Simulation summary

At the DFT-r2SCAN level, VFe3B4 (space group P-4m2) shows a bulk modulus B of 239 GPa.

According to r2SCAN+rVV10, BaYCuTe2Se (space group No. 63) has an average volume per atom of 29 Å³ per atom.

At the r2SCAN+rVV10 level, BaLa3Y2Sb2Te4 (space group No. 123) shows an average volume per atom of 34 Å³ per atom.

According to r2SCAN+rVV10, Co2InSe2 (space group No. 139) has a site magnetic moment (max.) of 2.12 Bohr magnetons, a magnetisation μ_0M of 0.00 T, a modulus of the electron spin polarization P(E_F) of 0.00 % and a magnetic energy difference ΔE = E_other − E_FM (lowest-energy other order) of -5 meV per magnetic atom.